Al3Hf5C (P63/mcm), (21-31) surface plane by r²SCAN -> surface energy 2.09 J/m^2